DFT-r2SCAN run on Na2CdGeSe4 in I-4, No. 82, point defect v_Na^0 (site 1 of 2), cell size N_atoms = 32 (remark: doubtful: the moment doesn't fit the electron count, so bands are partly filled on this k-mesh) finished: calculated widest gap near the Fermi level = 2.005 eV, calculated gap between filled and empty levels = 0.000 eV
DFT-r2SCAN run on Y2FeC2 in C2/m (remark: doubtful) finished: formation energy = -0.4 eV/atom
r2SCAN+SOC run on CuBiSF2 in Cmcm, (110) surface, 14.7 Å film finished: ionization potential = 5.8 eV
mBEEF run on MgNi2AuN in P4/mmm, No. 123, point defect As_N, 25% As doping finished: density of states within about 0.4 eV of the Fermi level = 0.482 states/eV per atom
DFT-HSE06 run on K2OsBr6 in C2/m, (110) surface, 11.7 Å film finished: surface energy = 0.0 J/m2
DFT-PBEsol run on Ti8N4O in P-4m2, No. 115, point defect P_N (site 2 of 3), 1 out of 8 finished: density of states within about 0.4 eV of the Fermi level = 0.624 states/eV per atom
HISS run on RhCu3Ga3 in P6_3/m, No. 176, (0001) facet, 8.2 Å thick film finished: calculated band gap = 0.0 eV
SevenNet-0 (machine-learned potential) run on BaPdO3 in P63mc finished: elastic constant C44 = 13.64 GPa, Poisson's ratio (Hill average) = 0.305, longitudinal speed of sound in a polycrystal = 3.646 km/s, transverse speed of sound in a polycrystal = 1.931 km/s, elastic Debye temperature = 255.7 K